Compound  Method  Zero-field splitting D [MHz]  Rhombic splitting E [MHz]
NV⁻ in 3C-SiC with side C and back C at (+2, +2, 0)% strain  PBE spin-spin tensor  1893  868